compound & symmetry & case & method & remark & result \\
\hline
SnPt$_2$VCa & I-4m2 & - & HSE & - & formation energy -0.58 eV/atom \\
BaMoSe4 & I41/a & - & TASK & - & electron effective mass 1.15 m_e \\
Al$_2$CuBa & R-3m & - & HSE & - & computed band gap 0.00 eV \\
ZnCaO$_2$ & Pnma & - & r2SCAN+D3(BJ) & - & formation energy -2.44 eV/atom \\
iridium pernitride (IrN$_2$) & P2$_1$/c & -1.2% uniaxial strain along [010] & r²SCAN & - & energy relative to the unstrained cell 3.533 meV/atom; uniaxial stress, positive in tension -10.46 GPa \\
SnNi$_2$Zr$_2$ & Cmmm & +1.5% biaxial strain in the (010) plane, other dimensions held & r²SCAN & - & density of states within about 0.2 eV of the Fermi level 0.610 states/eV per atom; energy relative to the unstrained cell 6.862 meV/atom; mean in-plane stress, positive in tension 4.018 GPa \\
gallium tantalate (GaTaO$_4$) & Cmmm & +3% uniaxial strain along [100] & GGA-PBEsol & - & volume 11.2 Å³/atom \\
In$_3$Au$_6$Nb$_2$Ta & Cmmm & - & PET-OMAD-S (machine-learned potential) & - & volume 18.1 Å³/atom \\
V$_2$Ta$_3$N$_5$ & P-6m2 & - & GGA-PBEsol & - & density 12.12 g/cm³; mean distance to the nearest neighbour 2.144 Å; lattice constant a 2.857 Å; lattice constant c 13.86 Å; mean distance from the V site to its 6 nearest neighbours 2.098 Å \\
Sn$_2$RhIr$_3$Ti$_2$ & C222 & - & HSE & - & volume 15.5 Å³/atom \\
In4AlAs3Sb2 & Imm2 & - & PET-OMat-S (machine-learned potential) & without LO-TO splitting & highest zone-center phonon 312 cm-1 \\
CdRb$_3$H$_5$ & I4/mcm & +2.4% biaxial strain in the (001) plane & GGA-PBEsol & without LO-TO splitting & highest zone-center phonon 1427 cm-1 \\
Sn$_2$Pt$_5$Pd & I4/mmm & - & SevenNet-0 (machine-learned potential) & - & volume 16.7 Å³/atom \\
ordered Cd$_{0.4}$Mg$_{0.6}$S$_{0.2}$Se$_{0.8}$ & R3m & - & MACE-MPA-0 (machine-learned potential) & without LO-TO splitting & highest zone-center phonon 347 cm-1 \\
CuBaGe$_2$ & R-3m & - & MS2 & - & formation energy -0.39 eV/atom \\
ordered Cs$_{0.5}$Rb$_{0.5}$SnF$_3$ & Pm & on the lattice of CsRbGe2F6 & GGA-PBEsol & - & mean distance to the nearest neighbour 2.207 Å; mean distance from the Sn site to its 3 nearest neighbours 2.040 Å \\
indium arsenate (InAsO$_4$) & Cmcm & - & PET-OMat-S+D3(BJ) (machine-learned potential) & without LO-TO splitting & highest zone-center phonon 860 cm-1 \\
TaNaLi$_2$S$_4$ & P-42m & +4.5% biaxial strain in the (001) plane & DFT-LDA & - & volume 31.9 Å³/atom \\
KTlI2 & R3m & +1.5% uniaxial strain along [11-20] & PET-OMat-S (machine-learned potential) & - & volume 46.5 Å³/atom \\
MgHgS2 & Cm & - & HSE & - & computed band gap 2.04 eV \\
hexagonal Mn3Ge & P63/mmc & +2.4% biaxial strain in the (0001) plane & r²SCAN & - & lowest optical phonon at the zone centre (negative if imaginary) 101.7 cm⁻¹ \\
indium niobate (InNbO$_4$) & Cmmm & - & GGA-PBEsol & - & computed band gap 2.05 eV \\
TiYF$_6$ & Fm-3m & - & GGA-PBEsol & without LO-TO splitting & highest zone-center phonon 610 cm-1 \\
Ba2CdSeO6 & Fm-3m & - & r²SCAN & - & volume 13.7 Å³/atom \\